DFT results

α-cristobalite SiO2(101) with 4.9 single silanols per nm², band of the Hf-Cl stretch of Cl bonded to Hf (one mode per cell) at the reacting site after the step O-HfCl3* + H2 → O-HfHCl2* + HCl (earlier: HfCl4 binds at O-H and loses Cl as HCl), 1.6 nm² cell | HSE06-D3(BJ) (remark: such values missed their lab check in r2SCAN+rVV10; the product may have lower forms) | harmonic wavenumber 381 cm-1